{"compound": "GeSi3", "space_group": "P-4m2", "system": "Li on Si's site, an ordered alloy, on the 2g site with 2 Si + 2 Ge neighbours at a mean 2.38 Å", "method": "r²SCAN", "remark": "this charge state isn't settled; may be far off, from a poor partition", "Q_Bader(Li), q = -1 [e]": 0.82}
{"compound": "β-Si3N4(0001) (NH2: 6.0 nm⁻², NH: 6.0 nm⁻²)", "system": "etch step (*N)2(*NH)TiF + H2O(g) → (*N)2TiF(OH)···*NH2 (H2O adding across the Ti-N back bond (to *NH); Ti in place of the reacting Si atom), A_cell = 1.50 nm²", "method": "r²SCAN+rVV10", "shift in the cell's outward dipole moment in the adsorbed-product state, referenced to the surface before the step [e Å]": -0.02}